hybrid DFT (HSE06) predicts that the Hg(Mg) defect in MgO (charge +1, spin 1/2, about D4h symmetry, nucleus: Mg with 6 O at 2.05 to 2.10 Å, 4.26 Å from the atom with the most spin, mean of 4 alike) (remark: the isotropic part lacks core polarization) has an isotropic ²⁵Mg hyperfine coupling a of -0.77 MHz and an axial ²⁵Mg hyperfine coupling b (A∥ = a + 2b) of -0.47 MHz.